Simulation summary

| Formula | Space group | Method | Result |
|---|---|---|---|
| Co4Ni | I4/m | r²SCAN | mean Bader charge (Co) 0.05 e; mean Bader charge (Ni) -0.20 e |
| Mo2Si | I4/mcm | r²SCAN | nearest neighbours (Si–Si) 2.46 Å; nearest neighbours (Mo–Si) 2.55 Å |